ordered K₀.₅Na₀.₅AgNO₃F (Imm2) / GW (G₀W₀@r2SCAN) / calculated band gap 4.88 eV
BaHfWO₆ (P1̄) / r²SCAN / calculated band gap 4.15 eV
SbSe₃ (P1̄) / r²SCAN / calculated band gap 1.17 eV
RbKLiAlF₆ (Pnma) / HSE / calculated band gap 9.98 eV